First-principles data

Crystal, Symmetry, System, Functional, Remark, Result
subsurface interstitial H under the Co/Si-terminated CoSi(100) surface, -, "1.3 H atoms/nm², most stable site up to 2.15 Å deep", rev-vdW-DF2, -, "H local vibrational mode (LVM) frequency, lowest of three, host frozen 860 1/cm; middle of three vibrational eigenfrequencies with only the H atom free to move 1091 1/cm; wavenumber ν̃ of the highest of three localised hydrogen vibrations in a static lattice 1378 1/cm"
isolated system of one neutral nitrogen atom and one neutral sulfur atom, -, "lowest-energy state found, zero impact parameter, as a function of c.m. collision energy", scalar-relativistic PBE0, not checked against measurements, distance of closest approach at 1 eV 1.166 Å; distance of closest approach at 3 eV 1.131 Å; distance of closest approach at 10 eV 1.048 Å; distance of closest approach at 30 eV 0.921 Å; distance of closest approach at 100 eV 0.731 Å; distance of closest approach at 300 eV 0.505 Å
gas-phase dissociative electron attachment e⁻ + YHEt2 → YHEt⁻ + C2H5, -, -, B2GP-PLYP-D3(BJ)//ωB97X-D3(BJ), not checked against measurements, thermochemical threshold Eth(0 K) 1.91 eV
O at the Σ7 (0001) twist grain boundary in hcp Ru, -, "interstitial, 0.75 solute atoms per nm²", r2SCAN, the solute changed the boundary's structure, "minimum O-Ru distance 2.08 Å; Bader partial charge on the O solute -1.03 e; GB expansion along the plane normal, referenced to the clean GB 0.05 Å"
"tBuNH2 adsorbed on bare NiSi(010), in the setting Pnma, whose b is the shortest axis", -, "intact molecule, surface coverage 0.89 nm^-2", vdW-DF2, "the thin slab distorts; the surface is metastable, as it has a lower form", shortest N(adsorbate)-Si(surface) bond length 2.03 Å
Ag atom dissolved interstitially in amorphous Ta4N, -, "inserted into the largest voids, then relaxed, average over sites", r2SCAN, not checked against measurements; a learned potential made the glass, solution energy relative to bulk Ag 1.05 eV
amorphous In-Zn-O with In:Zn = 1:5, -, "O atom (bonded to 4 Zn at 1.95 to 2.10 Å), melt-quench model no. 2, without defects", r²SCAN with semicore states, such values missed their lab check; a learned potential made the glass, C_Q(¹⁷O) -1.66 MHz
Rh-on-Rh(111) thermal ALD with the Rh(C2H4)2(acac) half-cycle followed by the NH3 half-cycle, -, "doses: 10 Pa for 2 s then 100 Pa for 10 s, with 5 s purges, acac: acetylacetonate", a mean-field microkinetic model on optB88-vdW//rev-vdW-DF2 (worse than guessing on published processes), "this model missed its lab check; the model has no sink for the precursor's carbon, so any that stays limits growth; saturation is unsure, as dense layers rebuild the surface; no growth of Rh, with solid C favoured; that may be false, as this functional puts deposition too far uphill; not yet steady", "net GPC (Rh, 100 °C) 0.0057 atoms/nm²"
RhH(PF3) on the Al/Rh-terminated (110) surface of RhAl, -, -, rev-vdW-DF2, this method missed its lab check, "formation energy taking Rh(s), HF(g), PH3(g) and H2(g) as the reference states -2.90 eV"
amorphous Ta2O5 surface with an OH density of 4.7 nm⁻², -, "reaction O-H* + MoOF4 → O-MoOF3* + HF, supercell area of 1.27 nm²", rev-vdW-DF2//r²SCAN+rVV10, "r2SCAN+rVV10 missed its lab check on barriers; a lower path may exist; a proton moves first, over the path's highest saddle; one patch of a glass that a learned potential made; the slab has a lower form", "transition-state energy (relative to the separated reactants, after a proton's move) -1.04 eV; transition-state energy of a proton's move on adsorption (relative to the separated reactants) -1.05 eV"
AlN (aluminum nitride), -, "N-N pair (N_i–N_i), in the q = -2 charge state", r2SCAN, -, Bader atomic charge at a single Al site (distance to defect centre: 2.7 Å) 2.41 e; Bader atomic charge at a single N site (distance to defect centre: 2.8 Å) -1.65 e; average partial charge from Bader analysis of 2 aluminum atoms 2.9 Å away from the defect center 2.42 e; Bader atomic charge at a single N site (distance to defect centre: 3.1 Å) -2.35 e; Bader atomic charge at a single Al site (distance to defect centre: 3.2 Å) 2.42 e; average partial charge from Bader analysis of 2 nitrogen atoms 3.8 Å away from the defect center -2.39 e
the gas-phase reaction AsH2(NHtBu) → AsH + tBuNH2, -, -, transition-state theory on ωB97M(2)//PBE0-D3(BJ), not checked against measurements; the products need a change of spin, log10 of the high-pressure-limit unimolecular rate constant k∞ in s⁻¹ at 200 °C -7.5; log10 of the high-pressure-limit unimolecular rate constant k∞ in s⁻¹ at 300 °C -3.8; log10 of the high-pressure-limit unimolecular rate constant k∞ in s⁻¹ at 400 °C -1.3
"one Ti atom on free-standing monolayer 1H-MoS2 with two S vacancies, one in each face and as close as they can be, at 2% biaxial tension", -, -, RPBE on r²SCAN+rVV10 geometries, not checked against measurements, out-of-plane migration barrier through the layer from the landing site 2.87 eV
Ti2AlN, P63/mmc, "H trapped at a vacancy of Al, H next to 3 Ti, including the vacancy's formation, H taken from H2 gas, removed Al referred to the pure element", r2SCAN, not checked against measurements, solution energy E_sol excluding zero-point energy 2.13 eV; E_sol (with ZPE) 2.21 eV
amorphous TiO2 surface with an OH density of 4.1 nm⁻², -, "MoCl5 adsorbed on a full inhibitor layer of trimethoxy(propyl)silane (bound by Si(nPr)(OMe)3 + H* → SiC5H13O2* + CH4O; 2.0 per nm²), less one molecule per cell,, supercell area of 1.46 nm²", r²SCAN+rVV10, one patch of a glass that a learned potential made, shortest distance from the molecule's Cl to the surface's Ti 2.40 Å; shortest distance from the molecule's Mo to the surface's O 1.88 Å; height of the precursor Mo atom above the topmost heavy atom of the undisturbed layer 0.3 Å; net Bader charge of the adsorbed molecule -0.28 e
an isolated pair of neutral I and Au atoms, -, "lowest electronic state found, the interaction energy over the bare nuclei's repulsion", scalar-relativistic r²SCAN, not checked against measurements, screening function of the repulsive pair potential at 0.9 Å 0.00821; screening function of the repulsive pair potential at 1 Å 0.00577; screening function of the repulsive pair potential at 1.1 Å 0.00402; screening function of the repulsive pair potential at 1.2 Å 0.00279; screening function of the repulsive pair potential at 1.3 Å 0.00192; screening function of the repulsive pair potential at 1.4 Å 0.00132
uncovered W(100) substrate, -, "one impact of a neutral 8 eV He atom, incident along the normal, on a line that passes 1.18 Å from W at the top and 1.79 Å from W at the top, slab at 0 K", r²SCAN molecular dynamics, "not checked against measurements; one trajectory, not a mean", no. of slab bonds still broken at the end 0.00
benzene adsorbed on amorphous SiO2 with 2.1 OSiMe3 and 2.1 OH per nm², -, "intact molecule, surface coverage 0.69 nm^-2", r²SCAN+rVV10, "not checked against measurements; one small patch, and a learned potential made the glass; the surface is metastable, as it has a lower form", E_ads (negative for stable adsorption) -0.45 eV
cubic Si (silicon), No. 227, "Ge substituting for Si at an extrinsic stacking fault (ESF) on (111), q = 0, with respect to the same defect in the bulk", PBEsol on rescaled r²SCAN geometries (VASP), not checked against measurements, site energy at 1.2 Å from the fault center (cubic stacking) 0.008 eV; relative energy of the site with local hexagonal stacking at a distance of 2.0 Å from the middle of the fault -0.013 eV; relative energy of the site with local hexagonal stacking at a distance of 4.3 Å from the middle of the fault -0.013 eV
"amorphous multicomponent oxide with In, Ga and Zn cations in a mole ratio of 5:1:3", -, "O atom (neighbours In at 2.09 Å (which has 5 O), In at 2.11 Å (5 O), In at 2.15 Å (5 O); 1.93 Å from the defect) at an O vacancy (charge +2; the missing O was bonded to 4 In; nearest metals In at 2.1 Å, In at 2.4 Å, In at 2.5 Å, In at 2.6 Å and Zn at 3.7 Å), broadening width 1 eV, energies corrected to reproduce the experimental peak in ZnO", r²SCAN with half a core hole, such values missed their lab check; a learned potential made the glass, photon energy at which the O K-edge absorption cross section first reaches 0.25 Mb 530.90 eV; absorption-weighted mean photon energy ⟨E⟩ at the O K edge from 528 to 548 eV 538.20 eV; energy position of peak 1 of 3 in the O K-edge X-ray absorption near-edge structure 533.1 eV; O K-edge absorption peak energy (2nd of 3 peaks) 536.3 eV; O K-edge XANES peak position (peak 3 of 3) 540.4 eV
"Si-doped GaAs (F-43m, 3.4×10²⁰ cm⁻³, 1.56% of As sites substituted)", -, "periodically repeated neutral dopants, lattice constants fixed at the undoped r2SCAN values, no SOC", LAK on r²SCAN geometries, not checked against measurements, folding-corrected band slope dE/dk at the Fermi surface relative to the undoped band's 0.98; band-unfolding weight on the Fermi surface 92 %; Si contribution to the band at the Fermi level 3.2 %; host band weight on the substitution site before doping (at the Fermi surface) 1.1 %
alpha-Ga2O3, R-3c, "Mg on Ga's site, charge -1", r2SCAN, -, Mg displacement from the ideal lattice site 0.01 Å
amorphous InGaZnO4, -, H on metal at interstitial H (charge -1), HSE06 on r²SCAN geometries, "such values missed their lab check, which had only other elements; a learned potential made the glass; some sites aren't minima in HSE06; some sites include a lasting rearrangement of the glass; most sites probably have a lower form", size of the quadrupole coupling C_Q of ²H (mean over the 9 sites where it's bonded to 2 In) 0.060 MHz; size of the quadrupole coupling C_Q of ²H (mean over the 7 sites where it's bonded to 1 In and 1 Ga) 0.062 MHz; size of the quadrupole coupling C_Q of ²H (mean over the 12 sites where it's bonded to 1 In and 1 Zn) 0.065 MHz; size of the quadrupole coupling C_Q of ²H (mean over the 10 sites where it's bonded to 2 Zn) 0.066 MHz
"amorphous Si3N4 with 4.3 NH2 and 4.3 NH per nm², carrying the product of N-H* + Ru(C6H6)(chd) → N-Ru(C6H6)(chd·H)*", -, "reaction Ru(C6H6)(chd·H)* + H2 → RuH(C6H6)(chd·H)* + H* (with that H on an atom that held the fragment), 1.16 nm² supercell, gas pressure 10 Pa", transition-state theory on rev-vdW-DF2//r²SCAN+rVV10, "not checked against measurements; a lower path may exist; its edge-sharing tetrahedra may be unusually reactive; one patch of a glass that a learned potential made; the precursor's own reaction is doubtful; the product can fall back, so it assumes a further step that takes 1 s; the slab has a lower form; with estimated vibrations", "base-10 logarithm of the per-site net rate in s⁻¹ at 150 °C, assuming no competing reactions -6.6; base-10 logarithm of the per-site net rate in s⁻¹ at 250 °C, assuming no competing reactions -7.4; base-10 logarithm of the per-site net rate in s⁻¹ at 350 °C, assuming no competing reactions -8.0; base-10 logarithm of the per-site net rate in s⁻¹ at 450 °C, assuming no competing reactions -8.4"